Computed values

r2SCAN+rVV10 predicts that the (100) surface of KTaO3 [Pm-3m] has an E_surf of 1.13 J m⁻².
r2SCAN gives a (0001)-oriented surface of hexagonal MnNiGa an E_surf of 1.58 J m⁻².
r2SCAN predicts that the (20-21) surface of Nb2Co12P7 [P-6] has an E_surf of 2.10 J m⁻².
r2SCAN predicts that a (112̄0)-oriented surface of Zr₅Pb₃Sn [P6₃/mcm] has an E_surf of 1.39 J m⁻².
r2SCAN+rVV10 gives a (0001)-oriented surface of pilsenite (Bi₄Te₃) an E_surf of 0.22 J m⁻².
LDA predicts that a (0001)-oriented surface of WAlSi [P3₂12] has an E_surf of 2.49 J m⁻².
r2SCAN predicts that a (121)-oriented surface of Ga₂TeSe₄ [I4/m] has an E_surf of 0.29 J m⁻².
r2SCAN predicts that a (202̄3)-oriented surface of Zr₂MnFe₃ [P6₃/mmc] has an E_surf of 2.35 J m⁻².
r2SCAN predicts that the (110) surface of Ti8NiZn3 [P4/mmm] (no spin) has an E_surf of 2.10 J m⁻².
r2SCAN gives a (310)-oriented surface of Sr₄Al₆O₁₂Se [I4̄3m] (remark: may be polar) an E_surf of 1.40 J m⁻².
r2SCAN+rVV10 predicts that the (101) surface of LiGaS2 [I-42d] has an E_surf of 0.73 J m⁻².
r2SCAN+rVV10 predicts that a (001)-oriented surface of SrY₂Te₄ [P2/m] has an E_surf of 0.53 J m⁻².
r2SCAN gives a (211)-oriented surface of PrPd₂Cu₃ [Imm2] an E_surf of 1.48 J m⁻².
r2SCAN gives the (11-20) surface of Sr9Sn3O2 [P-3m1] an E_surf of 0.57 J m⁻².
r2SCAN gives a (201)-oriented surface of Sr₈Al₁₁SbO₂₄Se₂ [P4̄] (remark: perhaps lowered by a distortion) an E_surf of 1.05 J m⁻².
r2SCAN predicts that the (011) surface of Y16Al15RuO48 [P-1] has an E_surf of 1.69 J m⁻².